crystal, symmetry, case, experiment, method, remark, electron effective mass [m_0]
Al2Y2ScN5, "C2/m, monoclinic", -, -, PBE, -, 0.33
In2GaAlO6, R3, at 2 GPa, -, PBE+D3, -, 0.22
ordered Ga1.5Al0.5O3, "R3, rhombohedral", -, -, r2SCAN, -, 0.30
InScYN3, "P3m1, trigonal", -, -, AM05, -, 0.45
GeO2 (germanium dioxide), "C2221, orthorhombic", -, -, PBE, -, 0.49
ordered InTa0.5Nb0.5O4, "I-4m2, tetragonal", -, -, LDA, -, 0.67
ordered Ga0.5Al0.5N, "Cm, monoclinic", -, -, PBE, -, 0.24
ordered W0.5Mo0.5S0.5Se1.5, "P3m1, trigonal", "biaxial ε∥ = -2.25%, (0001) plane", -, PBE+D3(BJ), -, 0.43
HfTiGe2O8, Pm, +2.4% uniaxial strain along [010], -, PBE, doubtful, 5.26
ordered GeS0.25Se0.75, "Pm, monoclinic", -, -, rev-vdW-DF2, -, 0.24
CO2 (carbon dioxide), "P6222, hexagonal", -, -, PBEsol, -, 1.18
ordered Ge0.125Si0.875, "Pmm2, orthorhombic", sheared by +4.5% between the [100] and [010] axes, -, PBE, doubtful: the gap is so narrow that the bands may be inverted, 0.27
ordered CuGa0.5Al0.5Te2, "I-4, tetragonal", -, -, LDA, doubtful, 0.08
ordered YIn0.5Ga0.5S3, "P-6m2, hexagonal", -, -, LDA, doubtful: the gap is so narrow that the bands may be inverted, 0.17
beta-tin monosulfide, "Cmcm, orthorhombic", -, "SnS (Pnma): electron mass 0.45 m_e (density-of-states, approximate)", LDA, doubtful: the gap is so narrow that the bands may be inverted, 0.20
TlAsO4 (thallium(III) arsenate), "I-4, tetragonal", -, -, PBEsol, -, 0.52